Simulation summary

Within GGA-PBEsol, Ba2Mg2PBiO in Cm is found to have a calculated smallest direct gap of 0.667 eV.

Within r²SCAN+D3(BJ)-ATM, ZrTiN2 in C2 is found to have a density of states within about 0.4 eV of the Fermi level of 0.400 states/eV per atom.

Within PET-OMat-S (machine-learned potential), CoPt2Ni9 in P-3m1 (+0.5% biaxial strain in the (0001) plane) is found to have a volume of 11.8 Å³ per atom.

ZnCdHg3S2Te3 in Pm (+0.5% biaxial strain in the (001) plane) was studied in GGA-PBEsol, where its volume equals 29.4 Å³ per atom.

Within r²SCAN+D3(BJ), As2O3 in R3m (-3% uniaxial strain along [1-100]) is found to have a calculated band gap of 3.66 eV. Measurements on unstrained As2O3 (monoclinic, P21/c) find a band gap of 4.0 eV.

ScSiO in R-3m was studied in HSE, where its mean electron mass equals 0.78 electron masses.

C5H4N2O2 in P2_1/m (at p = 3 GPa) was studied in rVV10 (remark: doubtful), where its mean electron mass equals 2.88 electron masses.

RbIrF6 in R-3m (at the lattice parameters of KIrF6) was studied in r²SCAN, where its mean distance to the nearest neighbour equals 2.011 Å and its mean distance from the Rb site to its 12 nearest neighbours equals 2.886 Å.

CrPt4Ag3 in I4/mmm was studied in BEEF-vdW, where its net moment equals 0.40 μB per atom.

Na2Zn2GeSn in P-6m2 was studied in GGA-PBEsol, where its volume equals 20.4 Å³ per atom.

Within r²SCAN, Bi2O2S in Pnnm (at 1.5 GPa) (remark: doubtful: the cell's symmetry or starting geometry may have kept it from a lower structure) is found to have a volume of 17.5 Å³ per atom.

Within r²SCAN+rVV10, LuCoGaO4 in Cm (at p = 6 GPa) is found to have a mean electron mass of 0.40 electron masses.

Co4Sn in R-3m was studied in GGA-PBEsol, where its density of states within about 0.2 eV of the Fermi level equals 1.297 states/eV per atom, its spin polarisation near the Fermi level equals -70.49 % and its largest spin moment on one atom equals 1.799 μB.

Within PET-OMat-S (machine-learned potential), Ti3Pt2NiSi3 in P3m1 is found to have a lowest optical phonon at the zone centre (negative if imaginary) of 79.08 cm⁻¹.

Within BEEF-vdW, LiOsCl6 in R-3 is found to have a largest spin moment on one atom of 1.958 μB.

Au9InSn2 in P-6m2 (under biaxial strain of -1.5% in the (0001) plane) was studied in GGA-PBEsol (remark: doubtful), where its energy relative to the unstrained cell equals 0.071 meV/atom.